Simulation summary

ωB97M-V//ωB97X-D3(BJ) predicts that gaseous ZrCpCl⁺ (cation of: chloro(cyclopentadienyl)zirconium) has a spin multiplicity of the ground state of 2. r2SCAN ΔSCF predicts that an O atom (bonded to 1 Ti at 1.96 Å and 2 Hf at 2.02 to 2.04 Å; 0.1 Å from the defect's centre; 1.9 Å into the monoclinic HfO2(010) from the electrode's outer plane) at an O vacancy (2.0 Å into the monoclinic HfO2(010) from the electrode's outer plane) in a stack of monoclinic HfO₂(010) sandwiched between TiN(001) electrodes with an excess of 3.7 O atoms/nm² (remark: atoms' shifts narrowly missed their lab check; one small model of the interface; includes a wider rearrangement of the stack; atoms move off their sites; the defect has rebonded away from its first site; the shift's zero is unsure by a few tenths of an eV) has a ΔEB(O 1s) with respect to the mean EB 3 to 5.5 Å from the metal in monoclinic HfO₂(010) without the defect of -0.24 eV.